Calculated properties

- In3Pd12Ge (No. 123): r2SCAN absorption of a small sphere in water (400 to 700 nm) 14 μm²/μm³, absorption of a small sphere in water (700 to 1350 nm) 3.8 μm²/μm³
- Ni2ThGe2 (No. 139): r2SCAN absorption of a small sphere in water (400 to 700 nm) 17 μm²/μm³, absorption of a small sphere in water (700 to 1350 nm) 7.7 μm²/μm³
- MgIrPt2 (Cmmm): r2SCAN absorption of a small sphere in water (400 to 700 nm) 16 μm²/μm³, absorption of a small sphere in water (700 to 1350 nm) 3.5 μm²/μm³
- In3IrMg4 (No. 123): r2SCAN absorption of a small sphere in water (400 to 700 nm) 11 μm²/μm³, absorption of a small sphere in water (700 to 1350 nm) 2.3 μm²/μm³
- CmIn (No. 123): r2SCAN absorption of a small sphere in water (400 to 700 nm) 16 μm²/μm³, absorption of a small sphere in water (700 to 1350 nm) 5.3 μm²/μm³
- Cu2Mg4Ca (No. 136): r2SCAN absorption of a small sphere in water (400 to 700 nm) 17 μm²/μm³, absorption of a small sphere in water (700 to 1350 nm) 2.6 μm²/μm³
- Ga6MnY2 (No. 225): r2SCAN absorption of a small sphere in water (400 to 700 nm) 11 μm²/μm³, absorption of a small sphere in water (700 to 1350 nm) 5.1 μm²/μm³
- Zn3Ni2 (No. 123): r2SCAN absorption of a small sphere in water (400 to 700 nm) 23 μm²/μm³, absorption of a small sphere in water (700 to 1350 nm) 4.6 μm²/μm³
- Zn2Ba3As4 (No. 12): r2SCAN+rVV10 absorption of a small sphere in water (400 to 700 nm) 7.1 μm²/μm³, absorption of a small sphere in water (700 to 1350 nm) 1.1 μm²/μm³
- AlGaAg2Sr (No. 44): r2SCAN absorption of a small sphere in water (400 to 700 nm) 20 μm²/μm³, absorption of a small sphere in water (700 to 1350 nm) 5.2 μm²/μm³
- InIr2Sc6 (No. 71): r2SCAN absorption of a small sphere in water (400 to 700 nm) 17 μm²/μm³, absorption of a small sphere in water (700 to 1350 nm) 5.3 μm²/μm³
- Sn4Ni3U3 (No. 220): r2SCAN absorption of a small sphere in water (400 to 700 nm) 14 μm²/μm³, absorption of a small sphere in water (700 to 1350 nm) 5.0 μm²/μm³
- Ir2RhCaB2 (No. 65): r2SCAN absorption of a small sphere in water (400 to 700 nm) 14 μm²/μm³, absorption of a small sphere in water (700 to 1350 nm) 7.6 μm²/μm³
- Ag6Mg6Y (No. 71): r2SCAN absorption of a small sphere in water (400 to 700 nm) 27 μm²/μm³, absorption of a small sphere in water (700 to 1350 nm) 2.2 μm²/μm³
- TbTe3 (Cmcm): r2SCAN+rVV10 absorption of a small sphere in water (400 to 700 nm) 23 μm²/μm³, absorption of a small sphere in water (700 to 1350 nm) 1.9 μm²/μm³
- RhNi2CoSc4 (No. 166): r2SCAN absorption of a small sphere in water (400 to 700 nm) 20 μm²/μm³, absorption of a small sphere in water (700 to 1350 nm) 6.9 μm²/μm³
- AuBaGe (No. 194): r2SCAN absorption of a small sphere in water (400 to 700 nm) 29 μm²/μm³, absorption of a small sphere in water (700 to 1350 nm) 5.4 μm²/μm³
- ScSrAsH2 (No. 63): r2SCAN absorption of a small sphere in water (400 to 700 nm) 7.9 μm²/μm³, absorption of a small sphere in water (700 to 1350 nm) 2.3 μm²/μm³
- LaAu6In2 (Immm): r2SCAN absorption of a small sphere in water (400 to 700 nm) 19 μm²/μm³, absorption of a small sphere in water (700 to 1350 nm) 4.2 μm²/μm³
- Mg6PdCu (I4/mmm): r2SCAN absorption of a small sphere in water (400 to 700 nm) 11 μm²/μm³, absorption of a small sphere in water (700 to 1350 nm) 2.8 μm²/μm³
- Pd8AlTe2 (C2/m): r2SCAN absorption of a small sphere in water (400 to 700 nm) 20 μm²/μm³, absorption of a small sphere in water (700 to 1350 nm) 5.5 μm²/μm³
- InPd3Ba2Sb4 (No. 115): r2SCAN+rVV10 absorption of a small sphere in water (400 to 700 nm) 19 μm²/μm³, absorption of a small sphere in water (700 to 1350 nm) 9.0 μm²/μm³
- Bi3AuZr5 (No. 193): r2SCAN absorption of a small sphere in water (400 to 700 nm) 15 μm²/μm³, absorption of a small sphere in water (700 to 1350 nm) 5.2 μm²/μm³
- Co2PrAs2 (No. 139): r2SCAN absorption of a small sphere in water (400 to 700 nm) 18 μm²/μm³, absorption of a small sphere in water (700 to 1350 nm) 6.7 μm²/μm³
- Cu6PdSr2Si (No. 166): r2SCAN absorption of a small sphere in water (400 to 700 nm) 26 μm²/μm³, absorption of a small sphere in water (700 to 1350 nm) 5.5 μm²/μm³
- Al3Dy2Ge4 (No. 64): r2SCAN absorption of a small sphere in water (400 to 700 nm) 9.1 μm²/μm³, absorption of a small sphere in water (700 to 1350 nm) 2.9 μm²/μm³
- ZrSc2La (No. 160): r2SCAN absorption of a small sphere in water (400 to 700 nm) 15 μm²/μm³, absorption of a small sphere in water (700 to 1350 nm) 4.5 μm²/μm³
- Pt6VZr (No. 123): r2SCAN absorption of a small sphere in water (400 to 700 nm) 7.7 μm²/μm³, absorption of a small sphere in water (700 to 1350 nm) 2.9 μm²/μm³
- L10 PtCo (No. 123): r2SCAN absorption of a small sphere in water (400 to 700 nm) 12 μm²/μm³, absorption of a small sphere in water (700 to 1350 nm) 4.0 μm²/μm³
- Zn2PtNiZr2Mg2 (No. 115): r2SCAN absorption of a small sphere in water (400 to 700 nm) 15 μm²/μm³, absorption of a small sphere in water (700 to 1350 nm) 5.5 μm²/μm³
- La5Cu (P4/mmm): r2SCAN absorption of a small sphere in water (400 to 700 nm) 16 μm²/μm³, absorption of a small sphere in water (700 to 1350 nm) 4.1 μm²/μm³
- Sn4PtY (No. 63): r2SCAN absorption of a small sphere in water (400 to 700 nm) 12 μm²/μm³, absorption of a small sphere in water (700 to 1350 nm) 3.7 μm²/μm³